Relaxed structures from a DFT study of a free-standing (101) film of 6 cation layers cut from tetragonal (P42/nmc) Hf0.5Zr0.5O2; indexed on a 3.6 × 3.6 × 5.2 Å cell, Hf and Zr in alternate planes, bare, doped with 1 Zn for Hf and 1 O vacancy per 45 Å² cell

They can include metastable forms, forms that only their symmetry keeps from distorting, and reference structures, such as a clean host or a free molecule. Many lattices were held, and may come from another functional. Learned potentials proposed many of the starting structures, and made any amorphous part.

A film (11 Hf, 47 O, 1 Zn and 12 Zr atoms), relaxed in r2SCAN+rVV10:
71
Lattice="7.1594 0 0 3.5797 6.2971 0 0 0 30.7" pbc="T T F"
O 7.695 6.006 6.99
O 7.206 0.278 7.068
O 5.194 3.525 7.206
O 8.987 3.503 7.601
Zr 5.267 1.117 7.849
Hf 6.956 4.389 7.951
Hf 3.603 4.644 7.997
Zr 1.505 1.449 8.17
O 6.897 2.333 8.734
O 5.404 5.718 8.669
O 3.549 1.658 8.789
O 9.442 5.913 9.127
O 4.041 4.007 9.896
O 7.212 4.553 9.963
O 1.519 1.466 10.274
Zr 5.282 5.55 10.839
O 5.368 1.596 10.902
Hf 3.386 2.337 10.901
Hf 7.078 2.675 11
Zr 8.759 5.754 11.095
O 3.323 0.303 11.647
O 8.972 3.717 11.594
O 3.577 5.922 11.794
O 5.874 3.993 12.065
O 7.631 2.01 12.876
O 3.634 2.554 12.938
O 8.701 5.786 13.272
Zr 8.881 3.565 13.79
Hf 6.971 0.353 13.904
O 5.389 5.919 13.868
Hf 3.525 0.687 13.989
Zr 5.193 3.779 14.057
O 5.409 1.75 14.583
O 3.346 4.604 14.618
O 7.174 3.948 14.756
O 2.304 2.018 15.046
O 4.057 0.043 15.867
O 7.228 0.554 15.925
O 5.143 3.822 16.239
Zr 5.314 1.603 16.764
O 8.98 3.957 16.854
Hf 6.988 4.667 16.875
Zr 1.649 1.81 17.043
Hf 3.548 4.991 16.984
O 6.945 2.622 17.578
O 5.433 6.073 17.567
O 3.621 2.006 17.737
O 5.901 0.051 18.025
O 4.082 4.369 18.872
O 7.21 4.845 18.916
O 1.576 1.862 19.224
Zr 5.344 5.913 19.727
O 5.432 2.009 19.882
Hf 3.428 2.7 19.951
Hf 7.165 3.021 19.984
Zr 8.811 6.153 19.979
O 3.396 0.635 20.425
O 9.065 4.15 20.495
O 0.077 0.09 20.739
O 5.878 4.388 21.09
O 7.789 2.453 21.831
O 3.543 2.833 22.009
O 8.757 6.145 22.161
Zr 8.982 4.127 22.649
Hf 7.098 0.713 22.745
Zn 3.616 0.956 22.715
O 1.89 0.234 23.121
Zr 5.441 4.044 23.062
O 5.718 2.067 23.518
O 3.519 4.944 23.532
O 7.325 4.349 23.71

A film (11 Hf, 47 O, 1 Zn and 12 Zr atoms), relaxed in r2SCAN+rVV10:
71
Lattice="7.1594 0 0 3.5797 6.2971 0 0 0 30.7" pbc="T T F"
O 7.651 6.035 6.986
O 7.162 0.307 7.068
O 5.151 3.554 7.204
O 8.944 3.532 7.601
Zr 5.223 1.146 7.846
Hf 6.913 4.418 7.949
Hf 3.559 4.673 7.996
Zr 1.461 1.478 8.17
O 6.853 2.363 8.734
O 5.361 5.747 8.667
O 3.506 1.686 8.788
O 9.398 5.942 9.125
O 3.997 4.036 9.895
O 7.168 4.582 9.961
O 1.475 1.494 10.273
Zr 5.238 5.577 10.838
O 5.324 1.624 10.904
Hf 3.341 2.365 10.9
Hf 7.033 2.705 10.997
Zr 8.713 5.782 11.092
O 3.278 0.331 11.647
O 8.929 3.745 11.591
O 3.533 5.951 11.791
O 5.83 4.021 12.064
O 7.59 2.039 12.872
O 3.588 2.583 12.938
O 8.658 5.808 13.266
Zr 8.838 3.59 13.787
Hf 6.925 0.385 13.895
O 5.345 5.944 13.876
Hf 3.486 0.711 13.991
Zr 5.147 3.797 14.06
O 5.364 1.773 14.579
O 3.301 4.637 14.621
O 7.128 3.974 14.751
O 2.265 2.041 15.044
O 4.04 0.06 15.861
O 7.174 0.603 15.915
O 5.094 3.822 16.237
Zr 5.279 1.611 16.789
O 8.936 3.969 16.836
Hf 6.944 4.689 16.862
Hf 3.494 5.023 16.944
Zr 1.589 1.838 17.032
O 5.389 6.088 17.504
O 6.906 2.662 17.588
O 3.561 1.985 17.748
O 5.888 0.056 18.03
O 4.023 4.394 18.825
O 7.189 4.928 18.905
O 1.538 1.845 19.227
Zr 5.282 5.945 19.658
O 5.374 1.965 19.792
Hf 3.4 2.693 19.877
Hf 7.096 3.076 19.991
Zr 8.796 6.12 20.028
O 9.031 4.055 20.44
O 3.329 0.593 20.65
O 7.262 0.202 20.757
O 5.698 4.416 20.933
O 7.197 2.667 21.948
O 3.669 2.769 21.941
O 8.837 6.051 22.13
Zn 9.45 4.144 22.463
Hf 7.068 0.762 22.804
Zr 3.635 0.812 22.92
Zr 5.51 3.829 22.899
O 3.873 5.058 23.332
O 1.755 1.212 23.417
O 6.784 5.165 23.527
O 5.423 1.794 23.714

A film (11 Hf, 47 O, 1 Zn and 12 Zr atoms), relaxed in r2SCAN+rVV10:
71
Lattice="7.1594 0 0 3.5797 6.2971 0 0 0 30.5" pbc="T T F"
O 3.567 0.245 7.014
O 7.151 0.246 7.014
O 5.362 3.739 7.204
O 8.942 3.739 7.206
Hf 3.573 4.658 7.842
Hf 7.152 4.658 7.841
Zr 1.785 1.419 7.925
Zr 5.365 1.421 7.923
O 3.574 2.33 8.505
O 7.151 2.329 8.506
O 8.94 5.841 8.748
O 5.359 5.838 8.751
O 3.57 4.449 9.906
O 7.153 4.449 9.906
O 1.783 1.682 10.153
O 5.362 1.68 10.155
Hf 3.573 2.566 10.745
Hf 7.152 2.565 10.746
Zr 5.362 5.681 10.807
Zr 8.941 5.684 10.803
O 3.571 0.271 11.389
O 7.152 0.271 11.387
O 5.363 3.783 11.638
O 8.941 3.782 11.635
O 3.574 2.372 12.828
O 7.153 2.37 12.83
O 5.361 5.932 13.138
O 8.941 5.93 13.126
Hf 3.574 0.507 13.708
Hf 7.148 0.505 13.709
Zr 5.359 3.632 13.728
Zr 8.941 3.634 13.711
O 3.564 4.497 14.32
O 7.156 4.497 14.32
O 5.362 1.749 14.585
O 1.787 1.757 14.588
O 3.596 0.323 15.768
O 7.138 0.324 15.765
O 5.359 3.886 16.053
O 8.94 3.886 16.088
Hf 7.145 4.749 16.638
Zr 1.779 1.63 16.663
Zr 5.358 1.581 16.664
Hf 3.57 4.752 16.65
O 3.587 2.458 17.278
O 7.131 2.46 17.277
O 5.363 5.99 17.443
O 8.958 6.028 17.565
O 3.599 4.594 18.725
O 7.139 4.599 18.706
O 1.772 1.792 18.971
O 5.364 1.816 19.181
Zr 5.37 5.836 19.471
Hf 3.52 2.719 19.678
Hf 7.175 2.735 19.655
Zr 8.957 5.83 19.687
O 3.447 0.362 20.373
O 7.29 0.352 20.404
O 8.944 3.873 20.369
O 5.405 4.117 20.566
O 3.699 2.557 21.675
O 7.104 2.562 21.698
O 8.945 5.978 21.818
Zn 8.506 4.013 22.299
Hf 7.053 0.634 22.555
Zr 3.669 0.686 22.589
Zr 5.308 3.665 22.601
O 1.792 1.071 23.097
O 6.907 4.908 23.088
O 3.936 4.995 23.104
O 5.383 1.657 23.486

A film (11 Hf, 47 O, 1 Zn and 12 Zr atoms), relaxed in r2SCAN+rVV10:
71
Lattice="7.1594 0 0 3.5797 6.2971 0 0 0 31.4" pbc="T T F"
O 8.457 4.885 6.979
O 6.732 1.073 7.373
O 5.292 4.187 7.375
O 3.392 0.872 7.751
Hf 3.044 5.276 7.872
Zr 5.016 2.315 8.094
Zr 1.51 1.756 8.306
O 3.022 3.261 8.278
Hf 6.951 5.164 8.251
O 7.18 3.097 8.932
O 4.807 6.15 8.982
O 8.909 5.79 9.3
O 4.92 2.447 10.075
O 1.882 1.905 10.421
O 6.72 5.084 10.457
Hf 6.91 2.963 10.986
O 3.594 4.832 11.112
Zr 5.118 6.231 11.173
Zr 8.845 5.833 11.313
O 6.771 0.997 11.398
Hf 3.45 2.877 11.503
O 3.731 0.779 12.036
O 8.529 3.851 12.009
O 5.446 3.405 12.372
O 1.49 0.13 13.209
O 3.228 2.758 13.577
O 9.168 5.906 13.588
Hf 3.47 0.629 14.101
O 7.325 2.519 14.195
Zr 8.824 3.963 14.325
Zr 5.41 3.511 14.392
O 6.909 4.966 14.515
Hf 7.189 0.558 14.603
O 5.062 1.579 15.132
O 3.869 4.737 15.137
O 2.024 1.078 15.508
O 8.79 4.088 16.329
O 6.932 0.43 16.672
O 5.732 3.608 16.697
Hf 3.642 4.616 17.206
O 3.91 0.21 17.33
Zr 5.408 1.66 17.428
Zr 1.99 1.214 17.522
O 3.5 2.661 17.678
Hf 7.315 4.547 17.729
O 7.586 2.417 18.243
O 5.205 5.588 18.24
O 9.332 5.032 18.606
O 5.414 1.733 19.459
O 2.267 1.342 19.84
O 6.996 4.365 19.762
Hf 7.35 2.322 20.333
O 4.082 4.192 20.483
Zr 9.367 5.237 20.6
Zr 5.601 5.663 20.631
Hf 3.91 2.214 20.81
O 7.285 0.363 20.867
O 4.162 0.066 21.219
O 8.841 3.372 21.402
O 5.877 2.656 21.821
O 3.303 1.856 22.704
O 5.664 5.626 22.657
O 9.529 5.403 22.844
Hf 7.689 6.272 23.323
Zn 0.407 0.099 23.379
Zr 2.155 3.371 23.548
Zr 5.827 3.018 23.812
O 7.855 1.916 23.881
O 7.472 4.416 24.192
O 4.007 3.819 24.324
O 5.213 1.207 24.421

A film (11 Hf, 47 O, 1 Zn and 12 Zr atoms), relaxed in r2SCAN+rVV10:
71
Lattice="7.1594 0 0 3.5797 6.2971 0 0 0 30.3" pbc="T T F"
O 3.579 0.244 6.999
O 7.168 0.244 7.001
O 5.381 3.736 7.189
O 8.963 3.74 7.191
Hf 3.591 4.656 7.826
Hf 7.171 4.658 7.827
Zr 1.809 1.414 7.912
Zr 5.389 1.424 7.908
O 3.596 2.327 8.492
O 7.173 2.33 8.49
O 5.38 5.835 8.739
O 8.954 5.84 8.731
O 3.587 4.448 9.89
O 7.173 4.447 9.894
O 1.803 1.682 10.14
O 5.385 1.678 10.14
Hf 3.595 2.564 10.732
Hf 7.173 2.564 10.733
Zr 5.382 5.674 10.796
Zr 8.962 5.682 10.785
O 3.592 0.27 11.372
O 7.173 0.268 11.374
O 5.379 3.781 11.629
O 8.963 3.78 11.621
O 3.592 2.37 12.815
O 7.173 2.37 12.815
O 5.383 5.931 13.125
O 8.961 5.927 13.106
Hf 3.598 0.505 13.686
Hf 7.166 0.504 13.686
Zr 5.382 3.631 13.731
Zr 8.962 3.637 13.693
O 3.583 4.496 14.307
O 7.182 4.495 14.31
O 5.382 1.749 14.576
O 1.803 1.752 14.57
O 3.638 0.326 15.744
O 7.126 0.323 15.742
O 5.382 3.89 16.049
O 8.963 3.873 16.094
Zr 1.805 1.655 16.628
Hf 3.596 4.772 16.647
Hf 7.17 4.77 16.641
Zr 5.381 1.524 16.659
O 3.611 2.408 17.318
O 7.154 2.404 17.309
O 5.381 6.069 17.41
O 8.964 5.987 17.593
O 3.842 4.538 18.661
O 6.931 4.541 18.658
O 1.812 1.824 19.022
O 5.37 1.854 19.271
Zr 5.383 5.861 19.446
Hf 3.561 2.78 19.594
Zr 7.192 2.771 19.595
Zn 8.957 6.032 19.606
O 8.978 4.086 20.266
O 3.404 0.348 20.5
O 0.206 0.361 20.501
O 5.383 4.113 20.679
O 3.422 2.656 21.733
O 7.354 2.661 21.758
O 8.968 5.977 21.974
Zr 8.971 4.018 22.253
Hf 3.657 0.688 22.474
Hf 7.116 0.69 22.478
Zr 5.39 3.745 22.615
O 3.743 4.869 23.113
O 7.03 4.875 23.113
O 1.808 0.925 23.211
O 5.384 1.774 23.301

A film (11 Hf, 47 O, 1 Zn and 12 Zr atoms), relaxed in r2SCAN+rVV10:
71
Lattice="7.1594 0 0 3.5797 6.2971 0 0 0 30.6" pbc="T T F"
O 7.675 6.016 7.016
O 7.187 0.289 7.096
O 5.174 3.535 7.231
O 8.968 3.515 7.635
Zr 5.247 1.129 7.871
Hf 6.935 4.4 7.979
Hf 3.584 4.656 8.025
Zr 1.485 1.459 8.2
O 5.384 5.728 8.697
O 3.531 1.667 8.816
O 6.875 2.345 8.763
O 9.422 5.924 9.152
O 4.024 4.017 9.923
O 7.19 4.565 9.99
O 1.498 1.475 10.301
O 5.347 1.606 10.933
Hf 3.364 2.348 10.926
Zr 5.263 5.556 10.872
Hf 7.056 2.686 11.028
Zr 8.736 5.767 11.116
O 8.953 3.729 11.613
O 3.303 0.316 11.677
O 3.554 5.93 11.819
O 5.858 4.002 12.1
O 7.623 2.017 12.898
O 3.612 2.571 12.962
O 8.677 5.788 13.294
Zr 8.862 3.582 13.805
Hf 6.95 0.363 13.921
O 5.37 5.928 13.898
Hf 3.509 0.699 14.006
Zr 5.171 3.783 14.104
O 5.389 1.75 14.602
O 3.322 4.62 14.651
O 7.156 3.944 14.785
O 2.297 2.035 15.066
O 4.03 0.052 15.888
O 7.208 0.577 15.94
O 5.121 3.822 16.282
Zr 5.305 1.565 16.813
O 8.959 3.959 16.877
Hf 6.965 4.671 16.897
Zr 1.637 1.831 17.033
Hf 3.508 5.029 17.013
O 5.42 6.107 17.55
O 6.946 2.601 17.609
O 3.614 2.015 17.799
O 5.87 0.046 18.053
O 4.052 4.424 18.897
O 7.072 4.79 18.929
O 1.621 1.889 19.243
Zr 5.401 5.957 19.688
O 5.402 2.006 19.938
Hf 3.465 2.716 19.876
Zr 7.126 3.015 19.941
Zn 9.077 6.201 19.987
O 9.072 4.142 20.527
O 3.328 0.615 20.758
O 0.312 0.325 20.864
O 5.671 4.388 21.048
O 3.526 2.828 22.05
O 7.451 2.763 22.069
O 8.98 6.105 22.153
Zr 9.043 4.148 22.536
Hf 3.708 0.837 22.75
Hf 7.178 0.786 22.78
Zr 5.473 3.882 22.928
O 3.779 5.006 23.423
O 7.127 5 23.446
O 1.875 1.042 23.51
O 5.45 1.875 23.584

A film (11 Hf, 47 O, 1 Zn and 12 Zr atoms), relaxed in r2SCAN+rVV10:
71
Lattice="7.1594 0 0 3.5797 6.2971 0 0 0 30.4" pbc="T T F"
O 3.641 0.279 6.985
O 7.195 0.274 6.984
O 5.428 3.78 7.171
O 9.007 3.766 7.173
Hf 3.639 4.688 7.81
Hf 7.215 4.687 7.811
Zr 5.434 1.428 7.897
Zr 1.858 1.462 7.89
O 3.641 2.366 8.473
O 7.221 2.361 8.469
O 5.422 5.875 8.712
O 9 5.862 8.732
O 3.642 4.486 9.877
O 7.202 4.478 9.876
O 1.852 1.706 10.112
O 5.431 1.709 10.126
Hf 3.638 2.6 10.708
Hf 7.225 2.596 10.7
Zr 5.428 5.711 10.763
Zr 9.017 5.707 10.804
O 3.635 0.29 11.364
O 7.23 0.308 11.37
O 5.412 3.807 11.607
O 9.009 3.807 11.601
O 3.575 2.397 12.782
O 7.255 2.43 12.777
O 5.427 5.928 13.137
O 9.019 5.935 13.099
Hf 3.651 0.549 13.664
Hf 7.224 0.582 13.682
Zr 9.009 3.584 13.7
Zr 5.447 3.712 13.68
O 5.443 1.832 14.435
O 3.63 4.412 14.397
O 7.244 4.483 14.387
O 1.794 1.751 14.621
O 6.946 0.275 15.683
O 3.855 0.354 15.669
O 5.469 3.841 16.098
O 8.982 3.858 16.361
Zr 5.422 1.627 16.503
Zr 3.675 4.809 16.611
Hf 7.204 4.904 16.612
Zn 1.8 1.753 16.667
O 5.434 6.115 17.268
O 3.846 2.368 17.617
O 6.996 2.249 17.653
O 8.921 6.137 17.654
O 3.763 4.716 18.818
O 7.054 4.677 18.794
O 1.844 1.643 19.172
Zr 5.425 5.937 19.345
Hf 3.533 2.711 19.61
Hf 7.301 2.702 19.613
Zr 9 5.752 19.595
O 3.884 0.654 20.185
O 6.949 0.651 20.205
O 8.996 3.828 20.27
O 5.415 3.198 20.37
O 5.424 5.802 21.41
O 3.343 2.524 21.801
O 7.49 2.529 21.797
O 8.984 5.744 21.866
Hf 3.506 0.497 22.381
Hf 7.309 0.502 22.388
Zr 5.419 3.529 22.456
Zr 8.994 3.839 22.48
O 5.428 1.603 23.121
O 3.758 4.681 23.145
O 7.07 4.673 23.16
O 1.831 1.04 23.416

A film (11 Hf, 47 O, 1 Zn and 12 Zr atoms), relaxed in r2SCAN+rVV10:
71
Lattice="7.1594 0 0 3.5797 6.2971 0 0 0 30.5" pbc="T T F"
O 7.146 0.248 7.024
O 3.617 0.263 7.039
O 9.002 3.744 7.227
O 5.426 3.767 7.218
Zr 5.454 1.4 7.943
Zr 1.886 1.458 7.944
Hf 3.635 4.671 7.861
Hf 7.206 4.669 7.862
O 7.225 2.334 8.52
O 3.651 2.355 8.525
O 8.98 5.841 8.788
O 5.397 5.864 8.759
O 3.632 4.472 9.93
O 7.178 4.456 9.923
O 1.861 1.691 10.164
O 5.433 1.691 10.183
Hf 3.646 2.587 10.765
Hf 7.231 2.576 10.75
Zr 5.426 5.694 10.811
Zr 9.022 5.693 10.858
O 3.636 0.262 11.418
O 7.233 0.299 11.424
O 8.999 3.792 11.649
O 5.391 3.795 11.666
O 3.553 2.367 12.834
O 7.242 2.425 12.828
O 5.423 5.916 13.201
O 9.028 5.916 13.153
Hf 3.661 0.521 13.714
Hf 7.228 0.58 13.746
Zr 9.008 3.568 13.748
Zr 5.455 3.702 13.739
O 7.25 4.485 14.437
O 5.44 1.817 14.486
O 3.628 4.37 14.464
O 1.75 1.748 14.685
O 6.92 0.24 15.739
O 3.831 0.361 15.723
O 5.482 3.827 16.149
O 8.971 3.85 16.44
Zr 5.413 1.615 16.558
Zn 1.768 1.744 16.724
Zr 3.682 4.775 16.669
Hf 7.205 4.911 16.674
O 5.42 6.102 17.325
O 6.983 2.218 17.718
O 3.846 2.384 17.67
O 8.875 6.14 17.719
O 3.746 4.716 18.878
O 7.036 4.663 18.853
O 1.836 1.639 19.223
Zr 5.412 5.933 19.404
Hf 3.521 2.707 19.666
Hf 7.289 2.694 19.672
Zr 8.989 5.747 19.655
O 3.87 0.649 20.243
O 6.94 0.642 20.267
O 8.984 3.821 20.329
O 5.402 3.189 20.43
O 5.415 5.793 21.468
O 3.331 2.518 21.86
O 7.479 2.522 21.855
O 8.969 5.738 21.924
Hf 3.493 0.491 22.439
Hf 7.296 0.494 22.448
Zr 5.407 3.521 22.514
Zr 8.98 3.832 22.539
O 5.418 1.596 23.181
O 3.746 4.676 23.202
O 7.058 4.665 23.219
O 1.818 1.032 23.476

A film (11 Hf, 47 O, 1 Zn and 12 Zr atoms), relaxed in r2SCAN+rVV10:
71
Lattice="7.1594 0 0 3.5797 6.2971 0 0 0 30.8" pbc="T T F"
O 3.259 1.454 6.989
O 5.287 3.873 7.118
O 6.987 0.476 7.26
O 8.889 3.852 7.61
Zr 5.04 1.694 7.915
Zr 1.509 1.571 7.97
Hf 3.611 4.788 8.016
Hf 6.996 4.542 8.216
O 5.433 5.845 8.698
O 6.866 2.576 8.776
O 8.16 6.237 8.798
O 3.985 2.998 9.15
O 3.29 5.487 9.911
O 1.765 1.713 10.005
O 7.025 4.545 10.305
O 5.461 1.57 10.868
Zr 5.219 5.792 10.882
Zr 8.698 5.758 10.945
Hf 7.244 2.534 10.999
Hf 3.565 2.466 11.111
O 9.097 3.66 11.633
O 3.326 0.453 11.665
O 4.695 4.092 11.788
O 0.527 0.78 12.057
O 6.971 3.305 12.89
O 8.941 5.854 13.004
O 3.573 2.401 13.304
Zr 8.893 3.62 13.798
O 5.584 5.705 13.826
Hf 7.229 0.325 14.028
Zr 5.241 3.583 13.97
Hf 3.754 0.431 14.06
O 5.654 1.544 14.584
O 3.39 4.616 14.594
O 1.342 1.853 14.678
O 7.749 4.851 15.046
O 3.589 1.015 16.049
O 5.367 3.819 16.051
O 0.208 0.223 16.171
Zn 5.493 1.279 16.711
O 2.091 3.417 16.65
Hf 3.664 4.637 16.831
Zr 1.753 1.407 16.861
Zr 7.288 4.422 17
O 6.981 2.396 17.496
O 8.942 5.703 17.693
O 5.733 5.769 17.782
O 4.014 3.989 18.73
O 1.92 1.932 18.976
O 7.331 4.313 19.22
O 5.182 1.523 19.259
Hf 7.054 2.284 19.643
O 7.232 0.153 19.793
Zr 5.354 5.348 19.788
Zr 8.841 5.74 19.795
Hf 3.552 2.478 20.03
O 3.377 0.272 20.508
O 5.487 3.514 20.812
O 2.341 4.022 20.891
O 7.69 2.125 21.613
O 5.415 0.076 22.02
O 5.151 5.739 22.032
O 3.699 2.301 22.143
Hf 3.361 0.287 22.582
Zr 9.043 3.433 22.8
Hf 7.147 0.643 22.898
Zr 5.26 3.648 22.863
O 7.253 4.591 23.199
O 3.484 4.531 23.595
O 1.898 1.444 23.685
O 6.031 2.053 23.811
